Simulation summary

Task: estimate the mBEEF result for monoclinic TaMoRu2Ni2Si6 in Cm, monoclinic.
Answer: calculated band gap Eg 0.0 eV

Q: What does DFT (r2SCAN) give for Hg substituting for In (site 3 of 6) in a sheet of In6Ga2TeSe7 (1 in 12)?
A: The calculated largest energy gap near the Fermi level is 1.323 eV and the calculated energy separation between the highest filled and lowest empty states is 0.233 eV.